Simulation summary

DFT-HSE06 predicts that orthorhombic NaCuZrTe3 in Pnma has a computed widest gap near the Fermi level of 0.608 eV and a computed gap between filled and empty levels of 0.608 eV.
TPSS gives a Hg-on-In substitution (Hg_In) in a sheet of InSbSe3 (1 in 4) a computed widest gap near the Fermi level of 0.522 eV and a computed gap between filled and empty levels of 0.000 eV.